| compound | symmetry | case | theory | remark | result |
|---|---|---|---|---|---|
| bare W(110) | - | Cl atom (in Cl4W; bonded to W, and to W of the surface; one of 3 alike) of reacted WCl6 (split into Cl4W (on W) and 2 × Cl (on W)), coverage 0.88 per nm² | RPBE ΔSCF on r2SCAN+rVV10 geometries | not checked against measurements; other products may be lower | BE(Cl 2p3/2) + Φ(adsorbate-free surface) − BE(Cl 2p3/2, Cl bonded to W in WCl₆ gas) -1.83 eV |
| freestanding Hf₀.₅Zr₀.₅O₂ membrane with (1̄11) faces and 6 cation layers, derived from the monoclinic P21/c polymorph | - | Hf and Zr in alternate planes, bare, doped with 1 N for O and 1 F for O per 44 Å² cell, dopants in the outermost cation layer | r2SCAN on r2SCAN+rVV10 geometries | not checked against measurements | N solution energy with HF and NH₃ as sources and H₂O as sink 0.997 eV per N; change in vacuum-level discontinuity on dopant incorporation (surface near the dopants minus remote surface) -0.37 eV |
| amorphous In-Zn oxide (In:Zn = 5:1) | - | In atom (neighbours O at 2.07, 2.15, 2.19, 2.29 and 2.42 Å; H at 1.91 Å; nearest metal In at 3.22 Å; 1.91 Å from the defect) at an O vacancy holding one H (charge -1; as H on metal; the missing O was bonded to 3 In; nearest metals In at 1.8 Å, In at 2.1 Å, In at 2.4 Å, In at 3.4 Å and In at 3.6 Å) | r²SCAN | such values missed their lab check, which had only other elements; a learned potential made the glass; it may ionize in a larger cell; metals trap two of the electrons, and in HSE06 such forms are almost never as stable as charge +1 | ¹¹⁵In quadrupolar coupling constant C_Q 235 MHz; EFG asymmetry parameter η 0.76 |
| α-cristobalite SiO₂(101) surface with 4.9 single silanol groups per nm² | - | band of the Si-O stretch of OH bonded to Si (2 modes per cell) at the reacting site before the step Hf-O-H* + SiCl4 → Hf-O-SiCl3* + HCl (earlier: HfCl4 binds at O-H and loses Cl as HCl, then H2O replaces the grafted group's Cl with OH, releasing HCl (three times)), 1.6 nm² cell | rev-vdW-DF2 | such values missed their lab check in r2SCAN+rVV10 | harmonic band position averaged over modes with intensities as weights 919 cm^-1 |
| product complex of the gas-phase protolysis Cu(dmap)2 + HCOOH → Cu(HCOO)(dmap) + Hdmap | - | doublet; Hdmap: 1-dimethylamino-2-propanol, dmap: 1-dimethylamino-2-propoxide | ωB97X-D3(BJ) | - | Cu-N bond length (bond that breaks during the reaction) 2.10 angstrom; MBO(Cu–N) for the bond broken during the reaction 0.57; H-O bond length (bond that breaks during the reaction) 1.66 angstrom; MBO(H–O) for the bond broken during the reaction 0.16; d(Cu–O) for the bond formed by the reaction 1.98 angstrom; Cu-O Mayer bond order (bond formed by the reaction) 0.55 |
| amorphous multicomponent oxide with In, Ga and Zn cations in a mole ratio of 1:1:2 | - | Zn atom (bonded to 3 O; to 4 O without the defect; 1.92 Å from the defect) at an O vacancy (charge 0; the missing O was bonded to 1 In, 1 Ga and 2 Zn; nearest metals Zn at 1.8 Å, In at 1.9 Å, Zn at 1.9 Å, Ga at 2.5 Å and Zn at 3.4 Å) | r²SCAN | such values missed their lab check; a learned potential made the glass | nuclear quadrupole coupling constant C_Q of ⁶⁷Zn -18.6 MHz; EFG asymmetry parameter η 0.37 |
| amorphous multicomponent oxide with In, Ga and Zn cations in a mole ratio of 3:1:1 | - | O atom (bonded to 3 In; 3.99 Å from the defect) at interstitial H (charge -1; as a hydroxyl; nearest metals Zn at 2.6 Å, In at 2.9 Å, In at 2.9 Å, Ga at 3.0 Å and In at 3.1 Å) | LAK on r2SCAN geometries | such values missed their lab check; a learned potential made the glass; it may ionize in a larger cell; metals trap two of the electrons, and in HSE06 such forms are almost never as stable as charge +1 | ¹⁷O quadrupolar coupling constant C_Q 3.49 MHz |
| layered hexagonal GaN co-doped with 12.5 cat% Be and 12.5 cat% Hf, held flat | - | stress-free, one quasi-random Ga36Be6Hf6N48 cell | r²SCAN | not checked against measurements | a-axis lattice constant 3.305 angstrom; c lattice parameter 4.773 angstrom |
| Ge-doped ZnO (P63mc, 6.25% of Zn sites substituted, 2.6×10²¹ cm⁻³) | - | periodic array of neutral dopants, at the undoped r2SCAN lattice, site symmetry m, no spin-orbit coupling | r²SCAN | not checked against measurements; one dopant per cell can't show mixed charge states | host-band free-carrier density normalised to the dopant density 0.00 |
| amorphous In-Ga-Zn oxide (In:Ga:Zn = 2:3:1) | - | O atom (bonded to 2 In and 2 Zn; 3.14 Å from the defect) at an O vacancy with one H 2.5 Å away (charge -1; as H on metal; the missing O was bonded to 2 Ga and 1 Zn; the metals nearest to the vacant site are Ga at 1.4 Å, Zn at 1.6 Å, Ga at 2.9 Å, Ga at 3.4 Å and Zn at 3.4 Å) | LAK on r2SCAN geometries | such values missed their lab check; a learned potential made the glass; metals trap two of the electrons, and in HSE06 such forms are almost never as stable as charge +1 | ¹⁷O quadrupolar coupling constant C_Q -2.15 MHz |
| clean wurtzite ZnO(101̄0) | - | ordered monolayer of the alcohol C4H10O (R-OH → RO* + H*, R = butyl, H* on a surface anion), 3.98 molecules per nm², 2 per cell | BEEF-vdW on rev-vdW-DF2 geometries | this kind of calculation missed its lab check; such changes were mostly too negative; protons moved, so the layer isn't quite the equation's product | ΔΦ (vacuum level shift, no band bending) -0.92 eV |
| SiHI₂ on CH₃O-covered, Si-terminated TaSi₂(101̄2) (CH₃O coverage 7.9 nm⁻²) | - | 1.53 nm² cell | optB88-vdW//rev-vdW-DF2 | the same calculation in rev-vdW-DF2 missed its lab check on clean surfaces; the surface itself rearranges; the layer rearranges into a lower form than its reference; an adsorbed state may be short-lived; the search may have missed a lower arrangement of the layer; may include a further rebuilding of the surface | change in E_ads with respect to the pristine surface (positive = less strongly bound) 1.02 eV |
| wurtzite GaN | P63mc | In on Ga's site next to a vacancy of Ga, charge 0, spin 3/2, about Cs symmetry, nucleus: Ga with 4 N at 1.92 to 1.95 Å, 5.2 Å from the atom with the most spin, mean of 2 alike | DD-PBE0 on HSE06 geometries | - | ⁶⁹Ga quadrupole coupling constant 10.4 MHz; atomic spin population (Voronoi partitioning) -0.005 electrons |
| reaction Co(tmeda)Cl2* + BH2* → Co(tmeda)Cl* + BH2Cl* on Co(0001) | - | tmeda: tetramethylethylenediamine | harmonic transition-state theory on optB88-vdW//rev-vdW-DF2 | the same calculation in rev-vdW-DF2 missed its lab check on barriers; a bond is so stretched that an adsorbate may be little more than its pieces; the barrier may be far too high, as the path may not begin at the reactant's lowest pose; the path's real top is probably higher; only an estimate, as no saddle converged; further bonds break past the saddle | common logarithm of the rate constant of the forward reaction in s⁻¹ per site, at 200 °C and unit coverages -5.6; common logarithm of the rate constant of the forward reaction in s⁻¹ per site, at 300 °C and unit coverages -2.5; common logarithm of the rate constant of the forward reaction in s⁻¹ per site, at 400 °C and unit coverages -0.3 |
| the aqueous oxidation of the Si-Si bond of SiF2-Si on an edge of a ten-atom cage cut from silicon and capped with H, as on a (100) face (a cluster model of silicon) by H2O2 with HCl | - | 3 further explicit waters, etchant at 1 mol/L, its parts already together, an alternative to the lowest path found, one-step oxidation | r2SCAN-D4/SMD//B3LYP-D4 | this method missed its lab check | ΔG‡ at 25 °C (maximum rise in G from the reactants or any prior minimum) 46.7 kJ mol⁻¹ |
| H₃PO₄-induced In–O bond scission in In(OH)₂(H₂O)-OSi(OH)₃ (a cluster representing indium silicate) in water | - | 3 further explicit waters, etchant at 1 mol/L, a path on which the metal first binds the new group | ωB97M-V/SMD//B3LYP-D4 | this method missed its lab check; the metal has fewer neighbors than in many solids, so may react far more easily than its film; the metal may hold too few waters; ωB97M-V's barriers on metals are below measured ones; forms with a further bridge, which can be much lower, were left out | ΔG‡ at 25 °C (maximum rise in G from the reactants or any prior minimum) 45.2 kJ mol⁻¹; log10 of the pseudo-first-order Eyring rate constant per bond in s⁻¹ at 25 °C and 1 mol/L etchant 4.9 |
| non-crystalline In-Zn oxide of metal composition In:Zn = 1:5 | - | O atom (neighbours Zn at 1.90 Å (which has 4 O), Zn at 1.92 Å (4 O), Zn at 2.00 Å (3 O), Zn at 2.00 Å (4 O); 2.61 Å from the defect) at an O vacancy (charge 0; the missing O was bonded to 4 Zn; nearest metals Zn at 1.6 Å, Zn at 1.7 Å, Zn at 1.8 Å, Zn at 2.5 Å and In at 3.0 Å) | r2SCAN with a full core hole | such values missed their lab check; a learned potential made the glass; it may ionize in a larger cell | O K-edge absorption onset shift relative to the same atom without the defect 0.01 eV; O K-edge XAS centroid shift vs. the same atom in the defect-free structure -0.17 eV |
| Rh(hfac)(CO)₂* → Rh(CF₃C(O)CC(CF₃)O)(CO)₂* + H* on Rh(111) + 5.7 NH/nm² | - | 1.57 nm² cell, hfac: hexafluoroacetylacetonate | RPBE//rev-vdW-DF2 | the barrier may be too high, as the path starts above the reactants' lowest state | energy barrier for the surface reaction from the adsorbed initial state 3.19 eV; saddle-point energy with respect to the gaseous reactant 2.74 eV; ΔE_a,app (covered − clean), with gas-phase reference states 1.86 eV |
| the reaction Ru(CH2CHCH2)2(cod)* → Ru(CH2CHCH2)(CH2CCH2)(cod)* + H* on Ru(0001) precovered with 7.5 O per nm² | - | 1.59 nm² cell, cod: 1,5-cyclooctadiene | RPBE//rev-vdW-DF2 | it binds differently on the clean surface | ΔE_a,app (covered − clean), with gas-phase reference states -0.05 eV |
| HF-induced splitting of SiH₂(GeH₃)-GeH₃ (SiGe model cluster) at its Si–Ge bond with H₃O⁺ as co-reactant under aqueous conditions | - | 3 further explicit waters, etchant at 1 mol/L, its parts already together, associative path | ωB97M-V/C-PCM//B3LYP-D4 | this method missed its lab check; ωB97M-V's barriers for Ge and SiGe are far above those from measured etch rates | ΔG‡ at 25 °C (maximum rise in G from the reactants or any prior minimum) 161.9 kJ mol⁻¹; log10 of the per-bond transition state theory rate in s⁻¹ at 25 °C with 1 M preformed etchant complex -15.6 |
| amorphous In-Ga-Zn oxide (In:Ga:Zn = 3:2:1) | - | O atom (bonded to 3 Ga and 1 Zn; 2.68 Å from the defect) at interstitial H (charge -1; as H on metal; nearest metals In at 1.8 Å, Ga at 2.0 Å, Zn at 2.0 Å, Ga at 2.8 Å and Ga at 3.1 Å) | HSE06 on r2SCAN geometries | such values missed their lab check; a learned potential made the glass; usually not the lowest form at this charge | ¹⁷O quadrupolar coupling constant C_Q -1.97 MHz |
| unpassivated germanium (100) in the p(2×2) tilted-dimer structure | - | C atom (bonded to 2 H, C and S) of intact adsorbed BuSH, coverage 0.78 per nm² | r2SCAN ΔSCF on r2SCAN+rVV10 geometries | not checked against measurements | initial-state part of the C 1s shift (relative to C bonded to 2 H, C and S in gaseous BuSH) 1.23 eV |
| non-crystalline Ga-Zn oxide of metal composition Ga:Zn = 1:2 | - | O atom (neighbours Ga at 1.88 Å (which has 3 O), Zn at 1.95 Å (4 O), Zn at 2.01 Å (4 O), Zn at 2.17 Å (4 O); 3.53 Å from the defect) at an O vacancy holding one H (charge 0; as H on metal; the missing O was bonded to 2 Ga and 1 Zn; nearest metals Zn at 1.6 Å, Ga at 1.9 Å, Ga at 2.1 Å, Zn at 3.1 Å and Zn at 3.5 Å) | HSE06 on r2SCAN geometries | not checked against measurements; a learned potential made the glass; this form is never the stable one in HSE06 | isotropic component of the ¹⁷O hyperfine tensor -56.3 MHz; ¹⁷O hyperfine principal value (smallest in magnitude) -40.6 MHz; ¹⁷O hyperfine coupling A_yy (intermediate-magnitude principal value) -41.1 MHz; ¹⁷O hyperfine principal value (largest in magnitude) -87.2 MHz |
| extra Sb atom in OSG (SiCOH) with a CH3:Si ratio of 1:3 | - | charge 0, mean over cells | r²SCAN | not checked against measurements; the glass is a bond-switching model | E_m (10 Å, from lowest-energy site) 2.22 eV |